According to DFT (PBEsol), neutral C at an interstitial site in Cr-Rh-Sn compound CrRh6Sn [P4/mmm] (relative to the pure elements, supercell of 32 atoms) has a formation energy of 0.27 eV. At the LAK level, the neutral Rh vacancy (5-fold site) in lanthanum rhodium aluminum silicide La2Rh3AlSi4 [P-4m2] (relative to the pure elements, supercell of 30 atoms) (remark: doubtful: it includes the strain energy of another functional's geometry) shows a formation energy of 2.13 eV. According to HSE06 hybrid DFT, a neutral Hf vacancy in HfZr2N3 [P-6m2] (48-atom cell, from the pure elements) (remark: doubtful: it includes the strain energy of another functional's geometry) has a formation energy of 4.29 eV. At the vdW-DF-cx level, the neutral Ru vacancy in Mg-Ru-Ir-Sn compound MgRuIrSn [F-43m] (relative to the pure elements, supercell of 32 atoms) (remark: doubtful: it includes the strain energy of another functional's geometry) shows a formation energy of 0.06 eV.